Calculated properties

the gas-phase oxidative addition Cu(hfac) + CH3OH → CuH(CH3O)(hfac) (hfac: hexafluoroacetylacetonate) was studied in ωB97X-D3(BJ) (remark: a species has a lower, rearranged form), where its internuclear distance R(O-H) of the ruptured bond in the reaction product equals 2.00 angstrom, its O-H Mayer BO (cleaved bond, product) equals 0.10, its length of the new copper–oxygen bond in the reaction product equals 1.75 angstrom, its Mayer bond index for the Cu-O bond formed in the product equals 0.97, its length of the new copper–hydrogen bond in the reaction product equals 1.41 angstrom and its Mayer bond index for the Cu-H bond formed in the product equals 0.78.
An O atom (bonded to 2 In and 1 Zn; 3.92 Å from the defect) at an O vacancy (charge +2; the missing O was bonded to 4 In; nearest metals In at 2.1 Å, In at 2.2 Å, In at 2.5 Å, In at 2.6 Å and Zn at 3.4 Å) in amorphous phase of In-Ga-Zn-O with 10:1:1 cation stoichiometry was studied in r²SCAN (remark: such values missed their lab check; a learned potential made the glass), where its ¹⁷O quadrupolar coupling constant C_Q equals 4.63 MHz and its EFG asymmetry parameter η equals 0.49.
the C interstitial near the SiO2/4H-SiC(11-20) interface (in SiO2 (amorphous), d = 2.5 Å from interface 2, bonded neighbours 2 O + 1 Si and 2 O + 1 Si in charge states +2 and -2, respectively) was studied in HSE (remark: one site in one model; the defect moves or rebonds away from this site; this method missed its lab check), where its isotropic C-13 hyperfine coupling of the atom with the most spin at charge state +1 equals 91.0 MHz.
A Cl atom (bonded to Al; accepting an H bond from N) of intact adsorbed AlMe2Cl on amorphous Si3N4 surface bearing 4.3 F nm⁻² and 4.3 NH nm⁻² (at a coverage of 0.86/nm²) was studied in r2SCAN on r2SCAN+rVV10 geometries (remark: one small patch, and a learned potential made the glass; the surface is metastable, as it has a lower form), where its Bader charge on Cl in the ground state equals -0.82 e, its Q_Bader of Cl (final state, incl. core-hole charge) equals 0.00 e and its Bader electron gain ΔN of the adsorbate in response to core ionization (overestimates the transferred charge) equals 0.10.
the wet-etch hydrolysis of the Si-N bond in the nitride cluster model Si(NHSiH3)2(OH)-NHSiH3 of silicon nitride by water with acetic acid help (with 3 extra explicit water molecules and 1 M etchant, via an associative route) was studied in LC-ωPBE-D3(BJ)/SMD//B3LYP-D4 (remark: this method missed its lab check; ωB97M-V's Si-N barriers are far below those from measured etch rates), where its Gibbs free energy barrier at 25 °C (largest rise from the reactants or any preceding minimum) equals 60.2 kJ mol⁻¹ and its base-10 logarithm of the per-bond Eyring rate in s⁻¹ at 25 °C and an etchant concentration of 1 mol L⁻¹ equals 2.2.
Within r2SCAN+rVV10, Co substitutional at the Zr site of freestanding single-layer 1T-ZrSe2 (remark: depends on the cell's size; a carrier spreads over the cell; such values missed their lab check) is found to have a (0/-) charge transition level above the VBM of 0.16 eV, a (0/-) charge transition level below the CBM of 0.68 eV and an ε(0/-1) vs. vacuum of -5.83 eV.
Within LAK on r2SCAN geometries, an In atom (neighbours O at 2.14, 2.16, 2.18, 2.18, 2.21 and 2.37 Å; nearest metal Ga at 2.97 Å; 3.99 Å from the defect) at an O vacancy (charge +2; the missing O was bonded to 3 Ga; nearest metals Ga at 1.4 Å, Ga at 2.2 Å, Ga at 2.4 Å, Ga at 3.4 Å and Ga at 3.5 Å) in amorphous InGaO_x (In/Ga = 1/5) (remark: such values missed their lab check, which had only other elements; a learned potential made the glass; the structure isn't a minimum in HSE06; includes a lasting rearrangement of the glass) is found to have an indium-115 quadrupolar coupling C_Q of -164 MHz and an EFG asymmetry parameter η of 0.85.
a single W adatom on Ta(110) with Zn in a quarter of its top layer was studied in r2SCAN+rVV10 (remark: not checked against measurements; the added element's arrangement is assumed), where its adatom migration barrier for hopping in the most favourable direction equals 1.397 eV and its E_exch, barrier for swapping with a top-layer atom equals 1.080 eV.
The reaction Ga(CH3)2* + H* → GaCH3* + CH4(g) (elimination from an adsorbed fragment; the group's CH3 leaves with the other site's H) at neighbouring atoms of two dimers in one row (Ge-Ga(CH3)2 and Ge-H) on otherwise H-covered Si(001)-2×1 (2.36 nm² cell) was studied in HSE06-D3(BJ)//r2SCAN+rVV10 (remark: its k-points omit Γ, so the gap may be too wide), where its theoretical band gap of the thin slab before the reaction step (surface states included) equals 2.42 eV, its vacuum-referenced highest occupied level of the unreacted slab equals -5.44 eV, its lowest unoccupied energy level of the starting slab with respect to vacuum equals -3.03 eV, its theoretical thin-slab band gap including surface states at the transition state equals 2.22 eV, its theoretical electronic gap of the thin slab model with its surface states following the reaction and release of any volatile product equals 2.38 eV and its energy of the slab's highest occupied state with respect to vacuum after reaction and desorption of any gaseous byproduct equals -5.44 eV.
N2H4 adsorbed on Rh(111) precovered with 1.3 hfac per nm² (1.57 nm² cell, hfac: hexafluoroacetylacetonate) was studied in RPBE//rev-vdW-DF2 (remark: the same calculation in rev-vdW-DF2 missed its lab check on clean surfaces; the clean surface's cell may differ in width), where its change in adsorption energy relative to the clean surface (positive = weaker binding) equals -0.50 eV.
perovskite-phase CaTiO3 with 2 bismuth substituted for calcium and 1 calcium vacancy for every 8 formula units (unstressed, most stable arrangement identified, Pm space group) was studied in r2SCAN+rVV10 (remark: not checked against measurements), where its theoretical electronic band gap equals 2.33 eV.
Within PBE0-D3(BJ), the gas-phase reaction CH2CCHCHCHCCH → CHCCHCCHCCH + H2 (remark: not checked against measurements) is found to have an enthalpy of reaction at 298 K of 227.7 kJ mol⁻¹ and a ΔS at 298 K and 1 bar of 128 J/(mol K).
the reaction ZrF4* + H* → ZrF3* + HF* on Al-terminated D023-ZrAl3(110) was studied in harmonic transition-state theory on RPBE//rev-vdW-DF2 (remark: a lower minimum lies just before the saddle), where its base-10 logarithm of the per-site forward rate constant in s⁻¹ at 200 °C and unit coverages equals -15.6, its base-10 logarithm of the per-site forward rate constant in s⁻¹ at 300 °C and unit coverages equals -10.3 and its base-10 logarithm of the per-site forward rate constant in s⁻¹ at 400 °C and unit coverages equals -6.6.
An O atom (bonded to 2 Ga and 2 Zn; 2.94 Å from the defect) at interstitial H (charge +1; as a hydroxyl; nearest metals Zn at 2.4 Å, In at 2.7 Å, In at 2.8 Å, Zn at 2.9 Å and Ga at 3.2 Å) in amorphous phase of In-Ga-Zn-O with 1:4:1 cation stoichiometry was studied in HSE06 on r2SCAN geometries (remark: such values missed their lab check; a learned potential made the glass), where its ¹⁷O quadrupolar coupling constant C_Q equals -3.60 MHz.
Within r²SCAN, a substitutional palladium impurity (Pd_{Ge}) in α-germanium (μ_tot(q = 0) = 0 μB, μ_tot(q = -1) = 1 μB) (remark: the spin is unsure; such energies were too low in their lab check) is found to have an Eem^vert (e⁻ capture, initial q = 0) of 0.07 eV, a vertical optical ionization energy, electron to the conduction band, initial charge state -1 of 0.15 eV, an Eem for hole capture at q = -1 (vertical, if radiative) of 0.30 eV and an optical ionization energy (vertical) for hole detrapping from charge 0 of 0.38 eV.
A Cl atom (bonded to Ta, and to Al of the surface; Cl-Ta 2.46 Å, Cl-surface Al 2.59 Å) of intact adsorbed TaCl5 on adsorbate-free Al (111) facet (at a coverage of 0.91/nm²) was studied in RPBE ΔSCF on r2SCAN+rVV10 geometries (remark: not checked against measurements), where its ΔEB(Cl 2p3/2) + Φ(adsorbate-free surface), relative to the average over 5 Cl bonded to Ta in gaseous TaCl5 equals -3.47 eV.
HI* on Cl-precovered Ru(0001), 5.9 Cl nm⁻² (in-plane cell area 1.02 nm²) was studied in rev-vdW-DF2, where its q_ads (Bader) equals 0.19 e, its work function change upon adsorption, ΔΦ equals -0.36 eV and its highest harmonic vibrational frequency of the adsorbate equals 1863 cm^-1.
the reaction Ir(hfac)(CO)2(g) + BH3(g) → Ir(s) + BH2OC(CF3)(CHC(CF3)(O))(g) + 2 CO(g) + 1/2 H2(g) (hfac: hexafluoroacetylacetonate) was studied in rev-vdW-DF2 (remark: this method missed its lab check, putting depositions too far uphill), where its reaction energy (electronic) equals -0.48 eV, its Gibbs free energy of reaction at 200 °C and 1 bar partial pressure of each gas equals -1.52 eV, its Gibbs free energy of reaction at 300 °C and 1 bar partial pressure of each gas equals -1.73 eV and its Gibbs free energy of reaction at 400 °C and 1 bar partial pressure of each gas equals -1.93 eV.
Within r2SCAN on r2SCAN+rVV10 geometries, a Mo atom (bonded to 5 Cl, and to O of the surface) of intact adsorbed MoCl5 on amorphous Al2O3 with 7.2 OH per nm² (coverage 0.90 per nm²) (remark: one small patch, and a learned potential made the glass; the surface is metastable, as it has a lower form; less sure, as electrons probably drifted into a level that the hole pulls down) is found to have a Q_Bader of Mo (final state, incl. core-hole charge) of 1.79 e, a local spin moment ms(Mo) with the core hole present of 0.87 μB and a Bader electron gain ΔN of the adsorbate in response to core ionization (overestimates the transferred charge) of 0.42.
Within PBE0-D3(BJ) on r2SCAN+rVV10 geometries, the reaction Si-N + HCl → Si-Cl + H-N of one molecule with one Si-N bond in hydrogenated amorphous silicon carbonitride (SiCN:H) with 21% H (modelled as Si46N32C26H28) (at one 1.73 Å bond picked as typical, with the attacked Si bonded to 1 H, 2 N and 1 C, and the leaving N to 3 Si at angles of 123° and 126° to the bond) (remark: the same calculation in r2SCAN+rVV10 missed its lab check on reaction energies; the glass is a bond-switching model; other bonds change too; this glass's gap and easiest reactions may be those of defects; the molecule splits at another bond first; the attacked bond doesn't fully break) is found to have an energy of reaction from the separated gas molecule and glass, negative when energetically favored of 1.97 eV.
Within RPBE on rescaled PBEsol geometries, adsorbed atomic N on the (111) surface of Co (Fm-3m) (unreconstructed, with the B step (close-packed, with a triangular microfacet), on the vicinal (332) surface with terraces 11.3 Å wide, one N per 7.3 Å of step, with N at the step, bonded to 1 Co of the terrace, 1 Co of the step's edge and 2 Co of the step's foot) (remark: not checked against measurements) is found to have a ΔE vs. lowest-energy terrace site of 0.00 eV.
A free-standing (101) slab, 2.96 nm thick, of Al3Hf (I4/mmm) (D0_22, 33-layer slab, both surfaces Al-terminated, cleavage plane 0.90 Å above the next Al plane, T = 300 K, transport along [010]) was studied in PBEsol on rescaled r2SCAN geometries (remark: not checked against measurements; partly reconstructed from the ideal cut), where its ballistic conductance per unit width at E − EF = -0.2 eV equals 18.4 G₀/nm, its ballistic conductance per unit width at E − EF = -0.1 eV equals 17.2 G₀/nm, its ballistic conductance per unit width at E − EF = +0.1 eV equals 14.9 G₀/nm and its ballistic conductance per unit width at E − EF = +0.2 eV equals 13.9 G₀/nm.
Within r²SCAN, an In atom (neighbours O at 2.03, 2.07, 2.15, 2.21 and 2.33 Å; nearest metal In at 3.10 Å; 2.47 Å from the defect) at an O vacancy (charge +2; the missing O was bonded to 3 In; nearest metals In at 1.9 Å, In at 2.2 Å, In at 2.5 Å, In at 3.0 Å and In at 3.2 Å) in amorphous In-Zn oxide (In:Zn = 2:1) (remark: such values missed their lab check, which had only other elements; a learned potential made the glass) is found to have an indium-115 quadrupolar coupling C_Q of -260 MHz and an EFG asymmetry parameter η of 0.33.
chlorine interstitial (Cl_i) in a-In-Ga-Zn-O with In:Ga:Zn = 1:1:4 (mean of the values at the individual sites) was studied in HISS + transition-state theory with r2SCAN prefactors (remark: a learned potential made the glass; not checked against measurements; a lower hop is often missed; one hop doesn't show how mobile it is), where its lg of the lowest-barrier Cl migration-hop rate in s⁻¹, charge -1, at 100 °C equals -10.0, its lg of the lowest-barrier Cl migration-hop rate in s⁻¹, charge -1, at 250 °C equals -3.6 and its lg of the lowest-barrier Cl migration-hop rate in s⁻¹, charge -1, at 400 °C equals -0.1.
A free-standing 0.63 nm thick (10-11) film of Re (P63/mmc) (6 atomic layers, both faces Re-terminated and cut 0.35 Å above the next layer, 300 K, current along [1-210], by projection on atomic spheres) was studied in r²SCAN, where its relative contribution of atomic layer 1 from the top to the ballistic conductance equals 18.9 %, its relative contribution of atomic layer 2 from the top to the ballistic conductance equals 18.8 %, its relative contribution of atomic layer 3 from the top to the ballistic conductance equals 12.3 %, its relative contribution of atomic layer 4 from the top to the ballistic conductance equals 12.3 %, its relative contribution of atomic layer 5 from the top to the ballistic conductance equals 18.7 % and its relative contribution of atomic layer 6 from the top to the ballistic conductance equals 18.9 %.
A cadmium-on-tantalum substitution (Cd_{Ta}) in Ta2AlC (P63/mmc) was studied in optB86b-vdW on r2SCAN geometries (remark: not checked against measurements), where its Cd impurity formation energy, referenced to bulk Cd and bulk Ta equals 3.32 eV.
Within RPBE on rescaled rev-vdW-DF2 geometries, O migration at Pd(111) (toward the bulk) (5.0 at./nm² of adsorbed O (3 per simulation cell), weakest-bound atom migrating from the shallower (≤ 2.15 Å) to the deeper (2.15–4.3 Å) subsurface region, most stable site in each, others as surface spectators) (remark: not checked against measurements) is found to have an overall electronic energy barrier (w/o ZPVE) of 1.57 eV.
the aqueous In(OH)2(H2O)-PH2 + HF reaction (In–P cleavage, InP cluster model) (2 additional explicit water molecules, 1 M etchant, pathway in which the metal first binds the incoming group) was studied in DLPNO-CCSD(T)/CBS//B3LYP-D4 plus ωB97M-V/SMD solvation (remark: this method missed its lab check; the change with temperature is unreliable; the metal has fewer neighbors than in many solids, so may react far more easily than its film; the metal may hold too few waters; ωB97M-V's barriers on metals are below measured ones), where its base-10 logarithm of the per-bond Eyring rate in s⁻¹ at 80 °C and an etchant concentration of 1 mol L⁻¹ equals -1.8.
a 3-atom Co cluster on Mo(110), with half a layer of O in threefold hollows (2×1) (lowest form found, including any reaction with the surface) was studied in r2SCAN+rVV10 (remark: this method missed its lab check; it reacts with the surface, and a lower structure may well be missing), where its Eb/n relative to isolated adatoms (positive = attractive) equals 0.31 eV and its energy released per atom on forming the adsorbed cluster from free gas-phase atoms (positive if exothermic) equals 3.71 eV.
Within rev-vdW-DF2//r2SCAN+rVV10, the reaction PH3(g) → PH2* + H* (dissociative adsorption) at two neighbouring top atoms (bare C and bare C) on 4H-polytype SiC(000-1) otherwise covered by H (A = 0.98 nm² per surface cell) (remark: not checked against measurements) is found to have a pre-reaction adsorption energy, negative when bound of -1.71 eV and an energy of the product relative to the separated reactants of -4.00 eV.
Within r2SCAN+rVV10, wurtzite Al0.75Sc0.25N with Zr on 6.25% of the cation sites and compensating vacancies on 2.08% of the cation sites ((0001) film at -3% biaxial strain, one quasi-random Al32Sc12Zr3N48 cell, lowest unconstrained path found for polarization reversal in 48 formula units) is found to have a V‡ per cation site of 22.79 Å3, a c/a ratio at the saddle point of 1.641 and a theoretical electronic band gap (at the transition state) of 2.75 eV.
An O atom (bonded to 2 In and 2 Zn; 3.97 Å from the defect) at interstitial H (charge -1; as H on metal; nearest metals Zn at 1.6 Å, Zn at 1.7 Å, Ga at 2.5 Å, Zn at 2.5 Å and Ga at 3.0 Å) in amorphous phase of In-Ga-Zn-O with 2:1:3 cation stoichiometry was studied in r²SCAN (remark: such values missed their lab check; a learned potential made the glass; usually not the lowest form at this charge), where its ¹⁷O quadrupolar coupling constant C_Q equals 3.03 MHz and its EFG asymmetry parameter η equals 0.42.